Simulation summary

In-Ga-O in the amorphous phase (In:Ga at. ratio 1:2), Ga atom (bonded to 6 O at 1.93 to 2.12 Å), defect-free, quenched sample 3 / HSE06 on r2SCAN geometries (remark: such values missed their lab check; a learned potential made the glass) / ⁷¹Ga QCC (C_Q): -13.4 MHz
Ga-Zn-O in the amorphous phase (Ga:Zn at. ratio 2:1), Ga atom (bonded to 4 O; 3.06 Å from the defect) at an O vacancy with one H 3.6 Å away (charge -1; as H on metal; the missing O was bonded to 2 Ga and 1 Zn; the metals nearest to the vacant site are Ga at 1.5 Å, Ga at 1.6 Å, Zn at 2.1 Å, Ga at 3.2 Å and Ga at 3.2 Å) / HSE06 on r2SCAN geometries (remark: such values missed their lab check; a learned potential made the glass; metals trap two of the electrons; includes a lasting rearrangement of the glass) / ⁷¹Ga QCC (C_Q): 14.4 MHz
Ga-Zn-O in the amorphous phase (Ga:Zn at. ratio 5:1), Ga atom (bonded to 4 O; 3.85 Å from the defect) at interstitial H (charge -1; as H on metal; nearest metals Ga at 1.6 Å, Zn at 1.9 Å, Ga at 3.0 Å, Ga at 3.2 Å and Ga at 3.2 Å) / DFT (r2SCAN) (remark: such values missed their lab check; a learned potential made the glass; usually not the lowest form at this charge) / ⁷¹Ga QCC (C_Q): 15.7 MHz / asymmetry parameter η of the electric field gradient tensor: 0.15
amorphous In-Ga oxide (In:Ga = 1:5), Ga atom (bonded to 4 O; 3.49 Å from the defect) at an O vacancy with one H 4.1 Å away (charge +1; as H on metal; the missing O was bonded to 3 Ga; the metals nearest to the vacant site are Ga at 2.2 Å, Ga at 2.6 Å, Ga at 2.9 Å, Ga at 3.1 Å and Ga at 3.1 Å) / HSE06 on r2SCAN geometries (remark: such values missed their lab check; a learned potential made the glass) / ⁷¹Ga QCC (C_Q): -19.8 MHz
In-Ga-Zn oxide (amorphous, 1:4:1 metal atomic ratio), Ga atom (bonded to 4 O at 1.83 to 1.92 Å), defect-free, quenched sample 3 / HSE06 on r2SCAN geometries (remark: such values missed their lab check; a learned potential made the glass) / ⁷¹Ga QCC (C_Q): 13.5 MHz
Ga2O3 in the amorphous phase, Ga atom (bonded to 5 O; 2.67 Å from the defect) at interstitial H (charge -1; as a hydroxyl; nearest metals Ga at 2.4 Å, Ga at 2.6 Å, Ga at 2.6 Å, Ga at 2.7 Å and Ga at 2.8 Å) / DFT (r2SCAN) (remark: such values missed their lab check; a learned potential made the glass; metals trap two of the electrons; includes a lasting rearrangement of the glass) / ⁷¹Ga QCC (C_Q): -24.5 MHz / asymmetry parameter η of the electric field gradient tensor: 0.30
amorphous In-Ga oxide (In:Ga = 3:1), Ga atom (bonded to 4 O; 3.10 Å from the defect) at interstitial H (charge +1; as a hydroxyl; nearest metals In at 2.7 Å, In at 2.7 Å, In at 2.8 Å, Ga at 3.1 Å and In at 3.5 Å) / HSE06 on r2SCAN geometries (remark: such values missed their lab check; a learned potential made the glass) / ⁷¹Ga QCC (C_Q): -9.7 MHz
In-Ga-Zn oxide (amorphous, 2:3:1 metal atomic ratio), Ga atom (bonded to 5 O at 1.86 to 2.09 Å), defect-free, quenched sample 8 / HSE06 on r2SCAN geometries (remark: such values missed their lab check; a learned potential made the glass) / ⁷¹Ga QCC (C_Q): -20.6 MHz
amorphous In-Ga oxide (In:Ga = 1:1), Ga atom (bonded to 4 O; to 5 O without the defect; 3.67 Å from the defect) at an O vacancy holding one H (charge +1; as H on metal; the missing O was bonded to 3 In and 1 Ga; nearest metals In at 2.5 Å, In at 2.5 Å, In at 2.7 Å, Ga at 2.7 Å and In at 3.0 Å) / HSE06 on r2SCAN geometries (remark: such values missed their lab check; a learned potential made the glass; includes a lasting rearrangement of the glass; the sign means little, as η is near 1) / ⁷¹Ga QCC (C_Q): -16.8 MHz
amorphous Ga-Zn oxide (Ga:Zn = 1:1), Ga atom (bonded to 4 O; 3.55 Å from the defect) at interstitial H (charge -1; as H on metal; nearest metals Zn at 1.6 Å, Zn at 2.0 Å, Zn at 3.2 Å, Ga at 3.2 Å and Zn at 3.5 Å) / LAK on r2SCAN geometries (remark: such values missed their lab check; a learned potential made the glass; usually not the lowest form at this charge) / ⁷¹Ga QCC (C_Q): 11.7 MHz
In-Ga-O in the amorphous phase (In:Ga at. ratio 2:1), Ga atom (with a share of the trapped electrons; neighbours O at 1.88, 1.92 and 1.96 Å; nearest metal In at 2.77 Å; 1.6 Å from the defect) at an O vacancy (charge 0; the missing O was bonded to 2 In and 1 Ga; nearest metals Ga at 1.6 Å, In at 2.0 Å, In at 2.6 Å, In at 3.1 Å and In at 3.4 Å) / DFT (r2SCAN) (remark: such values missed their lab check; a learned potential made the glass) / ⁷¹Ga QCC (C_Q): -15.8 MHz / asymmetry parameter η of the electric field gradient tensor: 0.66
Ga-Zn-O in the amorphous phase (Ga:Zn at. ratio 1:2), Ga atom (bonded to 4 O; 3.70 Å from the defect) at an O vacancy holding one H (charge -1; as H on metal; the missing O was bonded to 1 Ga and 3 Zn; nearest metals Zn at 1.8 Å, Zn at 1.9 Å, Zn at 1.9 Å, Ga at 2.3 Å and Zn at 3.2 Å) / HSE06 on r2SCAN geometries (remark: such values missed their lab check; a learned potential made the glass; metals trap two of the electrons, and in HSE06 such forms are almost never as stable as charge +1; the sign means little, as η is near 1) / ⁷¹Ga QCC (C_Q): -13.7 MHz